1. InAl3P4 (P-43m), interstitial Ni, an ordered alloy: HSE06 (remark: a lower state may be missing; this method missed its lab check on levels) PL band width W(300 K) for electron capture by the +1 state 0.25 eV
2. SnZn2O4 (No. 91), Co_i defect: DD-RSH-CAM (remark: a lower state may be missing; the guest may have taken a host atom's site; this method missed its lab check on levels) PL band width W(300 K) for electron capture by the +3 state 0.71 eV
3. wurtzite CdSe, vanadium at the Cd position: HSE06 (remark: this method missed its lab check on levels) FWHM at room temperature of the luminescence from hole capture by a centre of charge 0 0.35 eV
4. rhombohedral TiBaO3, Ru_Ti defect: HSE06 PL band width W(300 K) for electron capture by the +1 state 0.64 eV